Calculated properties

Crystal & System & Theory & Remark & +1/0 trap level above the valence band edge of amorphous Al$_2$O$_3$ [eV] \\
\hline
oxygen vacancy (V_O) close to the interface between amorphous Al$_2$O$_3$ and amorphous SiO$_2$ & a-Al$_2$O$_3$ side, 3.2 Å from interface 2, site with 3 Al nearest neighbors & TASK & one site in one model; a metastable level in HSE06; not converged with the cell's size; the same calculation in HSE06 missed its lab check & 2.90 \\